DFT results

crystal & space group & system & method & remark & substitutional energy [eV] \\
\hline
AlBN2 & P3m1 & substitutional Ge on the Al site (Ge_Al), 1 in every 9 substituted & WC & doubtful: it includes the strain energy of another functional's geometry & 4.88 \\
anatase-type zirconium dioxide & - & substitutional Hf on the Zr site (Hf_Zr), 1 in every 18 substituted & PBEsol & - & -0.16 \\
TaNbP2 & Imm2 & S substituting for P (next to 4 Nb and 2 Ta), 1 in 18 & r2SCAN+D3(BJ) & doubtful & -0.44 \\
LiLaTi2O6 & Pmm2 & substitutional Hf on the Ti site (Hf_Ti), 1 in every 8 substituted & PBEsol & - & -0.54 \\
CGeSi6 & P3m1 & substitutional Al on the Ge site (Al_Ge), 1 in every 4 substituted & PBEsol & doubtful: it includes the strain energy of another functional's geometry & 0.68 \\
C15 ScIr2 & - & substitutional Mg on the Sc site (Mg_Sc), 1 in every 8 substituted & PBE & - & 1.50 \\
tetragonal strontium hafnate & - & substitutional La on the Sr site (La_Sr), 1 in every 6 substituted & vdW-DF-cx & doubtful: it includes the strain energy of another functional's geometry & 1.24 \\
NbAs & P-6m2 & W substituting for Nb, 1 in 18 & PBE & - & 1.35 \\
stannite-type CZTS & - & substitutional Bi on the Sn site (Bi_Sn), 1 in every 4 substituted & PBE & - & 1.02 \\
TiTaC2 & R-3m & V substituting for Ti, 1 in 7 & PET-OMat-S (machine-learned potential) & - & 1.24 \\
trigonal Te & P3221 & I substituting for Te, 1 in 27 & LDA & doubtful: it includes the strain energy of another functional's geometry & -0.26 \\
ZnGeCS & I212121 & substitutional I on the S site (I_S), 1 in every 8 substituted & SevenNet-l3i5 (machine-learned potential) & - & 1.51 \\